Relaxed structures from a DFT study of O on As's site at the As core of the perfect 60° dislocation in GaAs (F-43m)

They can include metastable forms and reference structures, such as a clean host or a free molecule. Learned potentials proposed many of the starting structures, and made any amorphous part.

The defect in the dipole's cell (As287Ga288O, net moment 1 μB), relaxed in r2SCAN:
576
Lattice="18.9511 -19.7375 -0.8986 22.6495 19.7375 0.508 0 0 16.0337" pbc="T T T"
As 24.827 -0.433 -0.213
As 23.02 -3.709 0.031
Ga 18.339 -2.885 0.024
Ga 25.326 -2.871 0.029
As 16.101 -3.754 0.107
As 20.645 -16.861 0.198
Ga 23.025 -16.025 0.193
As 23.187 -13.558 0.231
As 25.606 -10.275 0.236
Ga 20.929 -9.453 0.225
As 20.876 -6.992 0.173
As 27.96 -6.924 0.218
Ga 16.27 -6.193 0.23
Ga 23.183 -6.173 0.153
As 30.339 -3.437 0.196
O 11.713 -1.063 0.184
Ga 16.124 -16.035 0.258
As 16.276 -13.58 0.318
Ga 25.551 -12.766 0.252
Ga 18.58 -12.741 0.259
As 18.624 -10.285 0.266
Ga 27.953 -9.445 0.281
Ga 30.301 -5.996 0.28
Ga 14.071 -9.478 0.379
As 14.015 -7.057 0.383
Ga 11.728 -2.869 0.392
As 11.786 -10.282 0.501
Ga 32.879 -2.739 0.494
Ga 9.51 -6.253 0.599
As 7.2 -6.994 0.701
As 9.527 -3.843 0.686
As 40.428 -0.437 0.653
As 33.505 -0.317 0.733
Ga 35.916 0.446 0.685
Ga 5.208 -2.841 0.831
As 36.461 2.87 0.829
Ga 8.391 0.323 0.906
As 5.858 -0.445 0.988
Ga 1.2 0.439 1.036
Ga 32.138 3.974 1.002
Ga 34.444 7.05 0.952
As 8.844 2.766 1.117
As 29.902 3.116 1.142
As 32.131 6.363 1.052
Ga 29.834 10.326 1.15
Ga 27.57 7.097 1.234
As 27.541 9.521 1.246
Ga 11.353 3.457 1.297
As 11.317 6 1.269
Ga 13.652 6.909 1.341
As 13.658 9.433 1.284
Ga 22.976 10.285 1.345
Ga 25.343 13.596 1.322
Ga 25.449 3.753 1.416
As 18.405 6.15 1.419
As 25.322 6.2 1.352
Ga 20.711 6.984 1.407
As 20.671 9.444 1.376
Ga 16 10.263 1.353
As 23.036 12.741 1.369
As 16.064 12.753 1.355
Ga 18.424 13.553 1.393
As 25.531 16.048 1.393
As 16.261 2.825 1.495
As 23.216 2.865 1.514
Ga 18.559 3.689 1.507
As 18.622 16.018 1.451
Ga 20.998 16.862 1.455
As 14.553 -0.555 1.71
Ga 16.749 0.397 1.736
Ga 23.626 0.425 1.749
As 21.371 -0.438 1.778
As 28.275 -0.356 1.784
As 19.527 -3.717 2.047
Ga 21.802 -2.88 2.006
As 26.608 -3.658 2.077
Ga 14.97 -2.951 2.129
Ga 28.952 -2.771 2.13
Ga 30.268 0.911 2.069
As 17.201 -16.882 2.248
Ga 19.537 -16.022 2.209
Ga 22.039 -12.734 2.236
As 22.093 -10.268 2.231
Ga 24.424 -9.454 2.23
As 17.423 -7.012 2.235
As 24.391 -6.977 2.173
Ga 19.702 -6.172 2.171
Ga 26.718 -6.139 2.198
As 19.709 -13.563 2.256
Ga 15.181 -12.726 2.336
As 29.119 -10.324 2.305
Ga 17.485 -9.458 2.275
As 31.477 -6.892 2.314
As 15.2 -10.292 2.368
Ga 12.875 -6.245 2.398
As 12.766 -3.832 2.379
Ga 10.637 -9.492 2.518
Ga 33.855 -6.126 2.455
As 34.016 -3.64 2.504
As 10.614 -7.088 2.571
Ga 36.453 -2.863 2.562
Ga 6.088 -6.188 2.73
As 36.972 -0.432 2.678
Ga 39.355 0.421 2.665
As 6.183 -3.757 2.821
Ga 8.486 -3.057 2.753
Ga 32.571 0.732 2.78
Ga 35.462 3.794 2.853
As 35.539 6.216 2.934
As 9.137 -0.703 3.016
As 2.327 -0.418 3.003
Ga 4.741 0.418 2.996
As 33.171 3.089 2.975
As 5.219 2.859 3.083
Ga 7.659 3.613 3.121
Ga 30.997 7.129 3.077
As 30.967 9.533 3.131
Ga 28.761 3.913 3.164
As 7.762 6.107 3.158
As 28.72 6.321 3.221
Ga 10.139 6.884 3.25
As 12.682 2.707 3.346
As 24.118 9.463 3.341
Ga 12.489 10.311 3.267
Ga 26.4 10.317 3.266
As 26.438 12.753 3.31
As 26.599 2.919 3.426
As 14.883 6.12 3.372
As 21.885 6.164 3.416
Ga 17.208 6.966 3.41
Ga 24.164 7.014 3.359
As 17.182 9.443 3.368
Ga 19.511 10.264 3.381
As 19.576 12.73 3.393
Ga 21.907 13.567 3.383
As 22.112 16.024 3.442
Ga 24.453 16.893 3.41
Ga 13.204 0.246 3.535
As 19.77 2.859 3.539
Ga 14.999 3.635 3.454
Ga 22.043 3.708 3.502
Ga 27.046 0.502 3.736
As 17.935 -0.446 3.785
As 24.827 -0.431 3.798
Ga 20.185 0.415 3.754
As 23.021 -3.707 4.04
Ga 18.358 -2.882 4.039
Ga 25.327 -2.869 4.039
As 16.128 -3.764 4.139
As 20.652 -16.862 4.199
Ga 23.033 -16.033 4.192
As 23.192 -13.564 4.235
As 25.608 -10.278 4.243
Ga 20.928 -9.451 4.233
As 20.877 -6.99 4.182
As 27.96 -6.924 4.226
Ga 16.277 -6.201 4.247
Ga 23.183 -6.171 4.161
As 30.338 -3.437 4.204
Ga 16.122 -16.033 4.264
As 16.275 -13.578 4.326
Ga 25.555 -12.771 4.257
Ga 18.578 -12.738 4.266
As 18.624 -10.283 4.274
Ga 27.954 -9.445 4.29
Ga 30.302 -5.996 4.288
Ga 14.069 -9.471 4.384
As 14.014 -7.048 4.388
Ga 11.67 -3.033 4.412
As 11.174 -0.661 4.393
As 11.782 -10.272 4.501
Ga 32.877 -2.74 4.501
Ga 9.477 -6.352 4.61
As 40.449 -0.437 4.647
As 7.166 -7.039 4.713
As 9.479 -3.969 4.721
As 33.501 -0.317 4.74
Ga 35.911 0.447 4.69
As 36.46 2.87 4.836
Ga 5.187 -2.853 4.852
As 5.754 -0.442 5.035
Ga 8.186 0.345 5.009
Ga 1.234 0.436 5.014
Ga 32.138 3.977 5.01
Ga 34.442 7.057 4.956
As 8.839 2.757 5.135
As 29.902 3.116 5.15
As 32.131 6.367 5.058
Ga 27.562 7.083 5.243
Ga 29.816 10.291 5.159
Ga 11.37 3.454 5.302
As 11.32 6.002 5.278
As 13.66 9.443 5.295
As 27.525 9.502 5.255
Ga 25.339 13.594 5.331
Ga 25.446 3.747 5.425
As 18.408 6.153 5.428
As 25.314 6.192 5.361
Ga 13.655 6.922 5.351
Ga 20.713 6.985 5.417
As 20.672 9.445 5.385
Ga 16.004 10.271 5.363
Ga 22.977 10.284 5.353
As 23.033 12.74 5.377
As 16.066 12.759 5.364
Ga 18.427 13.557 5.4
As 25.516 16.045 5.403
As 16.26 2.835 5.503
As 23.212 2.862 5.524
Ga 18.561 3.688 5.519
As 18.627 16.021 5.457
Ga 21.005 16.865 5.455
As 14.467 -0.534 5.651
Ga 16.695 0.391 5.732
As 21.375 -0.44 5.798
As 28.276 -0.356 5.794
Ga 23.628 0.424 5.765
Ga 21.806 -2.882 6.02
As 19.532 -3.717 6.064
As 26.609 -3.658 6.086
Ga 14.943 -2.931 6.113
Ga 28.953 -2.771 6.139
Ga 30.269 0.912 6.081
Ga 19.537 -16.023 6.209
Ga 22.039 -12.734 6.238
As 22.094 -10.268 6.236
Ga 24.424 -9.453 6.236
As 24.392 -6.977 6.18
Ga 19.704 -6.173 6.182
Ga 26.72 -6.14 6.207
As 17.201 -16.883 6.251
As 19.71 -13.564 6.259
Ga 15.18 -12.725 6.344
As 29.12 -10.323 6.315
Ga 17.485 -9.461 6.287
As 17.426 -7.015 6.251
As 31.478 -6.891 6.324
As 15.198 -10.29 6.375
Ga 12.875 -6.267 6.415
As 12.758 -3.856 6.407
Ga 10.638 -9.513 6.532
Ga 33.855 -6.124 6.464
As 34.016 -3.638 6.511
As 10.613 -7.115 6.588
Ga 36.454 -2.863 6.566
Ga 6.076 -6.203 6.743
As 36.972 -0.431 6.678
Ga 39.355 0.42 6.655
As 6.164 -3.772 6.837
Ga 8.467 -3.085 6.771
Ga 32.573 0.733 6.79
Ga 35.463 3.795 6.859
As 35.538 6.218 6.938
As 2.286 -0.416 7.023
Ga 4.671 0.433 7.034
As 33.172 3.09 6.982
As 9.066 -0.718 7.068
As 5.209 2.863 7.096
Ga 7.656 3.619 7.134
Ga 30.996 7.121 7.087
As 30.964 9.522 7.141
Ga 28.759 3.908 7.173
As 7.76 6.111 7.169
As 28.717 6.315 7.23
Ga 10.139 6.884 7.259
Ga 12.488 10.314 7.278
Ga 26.394 10.309 7.276
As 26.427 12.744 7.321
As 12.671 2.704 7.358
As 26.597 2.915 7.435
As 14.879 6.12 7.381
As 21.882 6.159 7.427
Ga 17.206 6.964 7.418
Ga 24.16 7.008 7.37
As 17.18 9.442 7.376
As 24.113 9.457 7.351
Ga 19.509 10.263 7.389
As 19.573 12.728 7.402
Ga 21.903 13.564 7.391
Ga 24.438 16.889 7.421
Ga 13.16 0.241 7.533
Ga 14.99 3.635 7.462
Ga 22.039 3.703 7.513
As 22.101 16.022 7.45
As 19.765 2.856 7.551
Ga 27.046 0.499 7.747
As 17.896 -0.446 7.786
As 24.827 -0.434 7.811
Ga 20.159 0.411 7.76
Ga 18.341 -2.881 8.044
Ga 25.329 -2.871 8.049
As 16.103 -3.75 8.134
As 23.024 -3.71 8.051
As 20.64 -16.861 8.205
Ga 23.018 -16.019 8.197
As 23.187 -13.554 8.241
Ga 20.929 -9.456 8.241
As 20.879 -6.994 8.192
As 27.962 -6.926 8.236
Ga 23.185 -6.174 8.171
As 30.341 -3.438 8.214
Ga 16.125 -16.036 8.271
As 16.275 -13.581 8.333
Ga 25.55 -12.761 8.263
Ga 18.581 -12.744 8.274
As 18.625 -10.289 8.283
As 25.607 -10.272 8.25
Ga 27.956 -9.448 8.301
Ga 16.268 -6.193 8.252
Ga 30.303 -5.997 8.299
Ga 14.07 -9.48 8.397
As 14.012 -7.058 8.405
Ga 11.644 -3.028 8.425
As 11.129 -0.659 8.424
As 11.785 -10.287 8.513
Ga 32.881 -2.739 8.511
Ga 9.471 -6.369 8.62
As 7.159 -7.05 8.723
As 9.465 -3.987 8.736
As 40.414 -0.438 8.653
As 33.509 -0.317 8.748
Ga 35.921 0.447 8.699
As 36.461 2.872 8.843
Ga 5.164 -2.859 8.864
Ga 1.177 0.444 9.018
Ga 32.139 3.972 9.018
Ga 34.444 7.046 8.966
As 5.703 -0.442 9.054
Ga 8.133 0.331 9.052
As 8.816 2.743 9.15
As 32.131 6.361 9.067
As 29.903 3.112 9.158
Ga 29.812 10.281 9.168
Ga 11.347 3.439 9.315
As 11.313 5.991 9.289
Ga 27.559 7.076 9.252
As 13.656 9.437 9.305
As 27.52 9.496 9.265
Ga 25.328 13.586 9.341
Ga 25.443 3.742 9.434
As 18.4 6.147 9.437
As 25.311 6.187 9.37
Ga 13.648 6.914 9.362
Ga 20.707 6.978 9.426
As 20.666 9.44 9.394
Ga 16 10.265 9.372
Ga 22.97 10.279 9.363
As 23.024 12.735 9.387
As 16.063 12.755 9.373
Ga 18.423 13.553 9.409
As 25.498 16.038 9.413
As 16.245 2.829 9.513
As 23.208 2.858 9.533
Ga 18.549 3.681 9.53
As 18.619 16.018 9.465
Ga 20.993 16.861 9.463
As 14.413 -0.535 9.681
Ga 16.659 0.381 9.745
As 21.359 -0.443 9.803
As 28.279 -0.358 9.801
Ga 23.617 0.42 9.771
Ga 21.8 -2.884 10.024
As 19.526 -3.719 10.065
As 26.61 -3.659 10.095
Ga 14.933 -2.927 10.122
Ga 28.954 -2.772 10.148
Ga 30.273 0.908 10.086
Ga 19.537 -16.026 10.223
As 22.094 -10.27 10.247
Ga 24.424 -9.454 10.246
As 24.392 -6.979 10.189
Ga 19.702 -6.174 10.188
Ga 26.72 -6.14 10.215
As 17.201 -16.884 10.262
As 19.71 -13.567 10.271
Ga 22.039 -12.736 10.251
As 29.118 -10.334 10.327
Ga 17.485 -9.463 10.292
As 17.424 -7.017 10.252
As 31.477 -6.896 10.334
Ga 15.182 -12.729 10.354
As 15.199 -10.295 10.386
Ga 12.867 -6.269 10.426
As 12.748 -3.854 10.41
Ga 10.639 -9.525 10.541
Ga 33.854 -6.129 10.474
As 34.016 -3.641 10.521
As 10.612 -7.129 10.595
Ga 36.453 -2.865 10.579
As 36.973 -0.433 10.693
Ga 39.357 0.419 10.678
Ga 6.067 -6.213 10.751
As 6.144 -3.783 10.844
Ga 8.445 -3.106 10.78
Ga 32.577 0.732 10.797
Ga 35.464 3.793 10.87
As 2.222 -0.415 11.019
Ga 4.575 0.453 11.01
As 33.173 3.089 10.992
As 35.538 6.216 10.951
As 8.948 -0.727 11.117
As 5.186 2.868 11.096
Ga 7.632 3.631 11.137
Ga 30.995 7.116 11.095
As 30.964 9.516 11.149
Ga 28.76 3.905 11.181
As 7.75 6.117 11.173
As 28.717 6.312 11.238
Ga 10.135 6.867 11.275
Ga 12.486 10.305 11.29
Ga 26.389 10.303 11.285
As 26.419 12.737 11.329
As 12.647 2.694 11.384
As 26.598 2.913 11.443
As 14.868 6.107 11.393
As 21.876 6.154 11.436
Ga 17.197 6.954 11.428
Ga 24.155 7.003 11.378
As 17.174 9.433 11.386
As 24.107 9.452 11.36
Ga 19.503 10.256 11.399
As 19.567 12.723 11.411
Ga 21.896 13.559 11.401
Ga 24.419 16.885 11.429
Ga 14.977 3.621 11.477
Ga 22.032 3.698 11.522
As 22.087 16.017 11.46
Ga 13.144 0.248 11.613
As 19.756 2.851 11.561
As 17.877 -0.453 11.795
As 24.828 -0.435 11.813
Ga 20.143 0.405 11.767
Ga 27.046 0.498 11.752
Ga 18.342 -2.885 12.047
As 16.11 -3.762 12.127
As 23.02 -3.711 12.057
Ga 25.326 -2.873 12.055
As 20.643 -16.862 12.221
Ga 23.02 -16.029 12.216
Ga 20.929 -9.455 12.25
As 20.877 -6.994 12.199
As 27.96 -6.926 12.243
Ga 23.184 -6.174 12.178
As 30.34 -3.438 12.223
Ga 16.125 -16.037 12.282
As 16.276 -13.582 12.343
As 23.187 -13.561 12.255
Ga 25.549 -12.765 12.276
Ga 18.58 -12.743 12.284
As 18.625 -10.287 12.291
As 25.606 -10.275 12.261
Ga 27.954 -9.446 12.307
Ga 16.269 -6.201 12.256
Ga 30.302 -5.997 12.306
Ga 14.068 -9.48 12.405
As 14.011 -7.058 12.412
Ga 11.628 -3.064 12.44
As 11.042 -0.696 12.436
As 11.782 -10.281 12.529
Ga 32.88 -2.74 12.519
Ga 9.47 -6.392 12.626
As 7.156 -7.057 12.729
As 9.455 -4.017 12.732
As 40.427 -0.44 12.677
Ga 35.917 0.446 12.71
As 33.506 -0.318 12.758
Ga 5.143 -2.865 12.867
As 36.462 2.87 12.854
As 5.558 -0.432 13.02
Ga 32.139 3.974 13.028
Ga 34.443 7.05 12.978
Ga 7.912 0.314 13.062
Ga 1.2 0.44 13.058
As 8.754 2.711 13.136
As 32.13 6.363 13.078
As 29.902 3.115 13.168
Ga 29.81 10.276 13.175
As 11.3 5.951 13.307
Ga 27.559 7.075 13.26
As 13.65 9.419 13.315
As 27.519 9.494 13.272
Ga 11.301 3.371 13.352
Ga 25.444 3.743 13.441
As 18.395 6.137 13.446
As 25.312 6.187 13.378
Ga 13.633 6.887 13.378
Ga 20.703 6.974 13.436
As 20.663 9.435 13.403
Ga 15.993 10.254 13.383
Ga 22.968 10.276 13.373
As 16.06 12.747 13.383
As 23.021 12.732 13.396
Ga 18.42 13.549 13.42
Ga 25.324 13.584 13.35
As 25.483 16.034 13.421
As 16.235 2.812 13.524
As 23.21 2.858 13.539
Ga 18.541 3.673 13.542
As 18.62 16.015 13.477
Ga 20.995 16.86 13.48
As 14.388 -0.553 13.731
As 21.369 -0.444 13.799
As 28.277 -0.357 13.809
Ga 16.637 0.367 13.758
Ga 23.623 0.42 13.773
Ga 21.799 -2.885 14.031
As 19.523 -3.719 14.073
As 26.609 -3.659 14.102
Ga 14.938 -2.946 14.105
Ga 30.27 0.91 14.095
Ga 19.537 -16.024 14.236
As 24.391 -6.978 14.198
Ga 19.701 -6.173 14.195
Ga 26.718 -6.14 14.223
Ga 28.952 -2.771 14.156
As 17.201 -16.884 14.274
As 19.709 -13.566 14.281
Ga 22.039 -12.735 14.261
As 22.093 -10.27 14.256
As 29.117 -10.327 14.331
Ga 17.485 -9.461 14.301
Ga 24.423 -9.454 14.255
As 17.423 -7.015 14.26
As 31.476 -6.894 14.341
Ga 15.182 -12.729 14.362
As 15.2 -10.295 14.394
Ga 12.867 -6.267 14.432
As 12.756 -3.857 14.418
Ga 33.854 -6.127 14.481
As 34.016 -3.641 14.53
Ga 10.637 -9.509 14.559
As 10.61 -7.109 14.615
Ga 36.453 -2.864 14.588
Ga 8.481 -3.009 14.738
As 36.972 -0.433 14.703
Ga 39.355 0.42 14.691
Ga 6.086 -6.186 14.753
As 6.185 -3.755 14.832
As 9.154 -0.671 14.845
Ga 32.574 0.731 14.806
Ga 35.464 3.792 14.879
As 33.173 3.088 15.001
As 35.539 6.215 14.96
As 2.268 -0.417 15.062
Ga 4.651 0.434 15.094
As 5.198 2.864 15.118
Ga 7.645 3.624 15.141
Ga 30.996 7.123 15.106
Ga 28.76 3.91 15.19
As 7.753 6.114 15.187
As 28.718 6.318 15.247
As 30.965 9.525 15.16
Ga 10.134 6.88 15.273
Ga 12.486 10.309 15.294
Ga 26.399 10.315 15.293
As 26.436 12.751 15.335
As 12.586 2.513 15.419
As 14.845 6.045 15.401
As 21.884 6.16 15.443
Ga 17.177 6.924 15.435
Ga 24.162 7.011 15.386
As 17.164 9.412 15.394
As 24.117 9.46 15.368
Ga 19.496 10.246 15.406
As 19.565 12.716 15.42
Ga 21.896 13.557 15.411
As 26.598 2.916 15.452
Ga 14.921 3.529 15.488
Ga 22.041 3.704 15.528
As 22.095 16.017 15.474
Ga 24.432 16.887 15.45
As 19.768 2.854 15.564
As 17.912 -0.449 15.787
Ga 13.108 -0.001 15.762
Ga 20.168 0.408 15.762
Ga 27.046 0.5 15.76
